Computed values

## monoclinic gallium(III) oxide, substitutional Se on the O site, on the 4i site with 3 Ga neighbours at a mean 1.91 Å
DD-RSH-CAM results
remark: this charge state isn't settled
d_min(Se–O), q = +6: 1.68 Å
off-centre displacement of the Se atom at charge +6: 1.71 Å
d_min(Se–O), q = +4: 1.76 Å
off-centre displacement of the Se atom at charge +4: 0.84 Å
d_min(Se–O), q = +2: 1.80 Å
off-centre displacement of the Se atom at charge +2: 0.73 Å